Simulation summary

Within LDA, Au3CuSi4 [P2/m] (remark: doubtful: it includes the strain energy of another functional's geometry) is found to have a formation energy of 0.1 eV/atom.